First-principles data

With vdW-DF3-opt2, we obtain for Al2PAs [P4/mmm, No. 123] a density of states N(E) averaged over approximately EF ± 0.2 eV of 0.370 states/eV per atom and a mean carrier speed at the Fermi energy of 5.437 10⁵ m/s.
Calculations on SrPdGe3 [I4mm] with BEEF-vdW yield a density of states N(E) averaged over approximately EF ± 0.2 eV of 0.399 states/eV per atom.
Calculations on RuPd3Ge4 [Pm, No. 6] (+3% (001) biaxial strain, out-of-plane dimension fixed) with TASK yield a density of states N(E) averaged over approximately EF ± 0.2 eV of 0.366 states/eV per atom.
Calculations on GeTiSe3 [R-3, No. 148] with DFT-LDA yield a density of states N(E) averaged over approximately EF ± 0.2 eV of 0.618 states/eV per atom.
With hybrid DFT (HSE06), we obtain for BiSb2Te4 [R-3m, No. 166] (remark: doubtful) a density of states N(E) averaged over approximately EF ± 0.2 eV of 0.431 states/eV per atom.
Calculations on ZrAuGa [P63/mmc, No. 194] with HISS+SOC yield a density of states N(E) averaged over approximately EF ± 0.2 eV of 0.560 states/eV per atom.
With DFT (r2SCAN), we obtain for ZrWCoSi2 [I-4m2, No. 119] a density of states N(E) averaged over approximately EF ± 0.2 eV of 0.576 states/eV per atom, a spin polarisation of the electronic states near the Fermi level of -18.29 % and a largest local magnetic moment (spin contribution) of 1.480 Bohr magnetons.
Calculations on LaLi3Al2 [P6/mmm, No. 191] with DFT (PBEsol) (remark: doubtful: the cells may differ in a second way, such as a distortion that only some of them made, so their differences needn't come from the stated change) yield a density of states N(E) averaged over approximately EF ± 0.2 eV of 0.720 states/eV per atom.
With optB86b-vdW, we obtain for PdAuAg2Si6 [P2] a density of states N(E) averaged over approximately EF ± 0.2 eV of 0.328 states/eV per atom.
With BEEF-vdW, we obtain for K2Ag2CuPdS4 [Cm, No. 8] (in the K2Na2CuPdS4 lattice) (remark: doubtful: a control may not isolate what it is meant to, or may not be quite as described) a density of states N(E) averaged over approximately EF ± 0.2 eV of 0.236 states/eV per atom.
Calculations on NaTlAs [C2/m, No. 12] with DFT-LDA yield a density of states N(E) averaged over approximately EF ± 0.2 eV of 0.373 states/eV per atom.
With DFT-LDA, we obtain for Hf2Ta5 [I4/mmm] a density of states N(E) averaged over approximately EF ± 0.2 eV of 1.475 states/eV per atom.
With DFT-LDA, we obtain for NbRhAuZn [I-4m2] a density of states N(E) averaged over approximately EF ± 0.2 eV of 0.866 states/eV per atom and a mean carrier speed at the Fermi energy of 2.533 10⁵ m/s.
Calculations on TiPtTe4 [P2/m, No. 10] (pressure: 6 GPa) with DFT-LDA yield a density of states N(E) averaged over approximately EF ± 0.2 eV of 0.636 states/eV per atom.
Calculations on Zn7Al [Fm-3m, No. 225] with r2SCAN+SOC yield a density of states N(E) averaged over approximately EF ± 0.2 eV of 0.261 states/eV per atom.
Calculations on A15 Cr3Rh (biaxial ε∥ = -0.5%, (001) plane) with HISS yield a density of states N(E) averaged over approximately EF ± 0.2 eV of 0.720 states/eV per atom, a strain energy per atom of 1.169 meV/atom and a direction-averaged in-plane stress σip (positive for tension) of -3.141 GPa.